{"compound": "CaGe₄O₉", "space_group": "C2, No. 5", "method": "r2SCAN", "calculated direct band gap [eV]": 3.915}